{"formula": "Cu₂Ir", "sg": "P6̄2m", "xc": "r2SCAN meta-GGA", "mass density [g/cc]": 13.67, "mean distance to the closest neighbouring atom [angstrom]": 2.505, "a-axis lattice constant [angstrom]": 7.324, "unit cell dimension c [angstrom]": 2.505, "avg. NN distance at the Ir site (11 neighbors) [angstrom]": 2.592}
{"formula": "Al₃AgY₃Si₂", "sg": "P6̄2m", "xc": "r2SCAN meta-GGA", "mass density [g/cc]": 4.749, "mean distance to the closest neighbouring atom [angstrom]": 2.762, "a-axis lattice constant [angstrom]": 6.951, "unit cell dimension c [angstrom]": 4.277, "avg. NN distance at the Ag site (9 neighbors) [angstrom]": 2.786}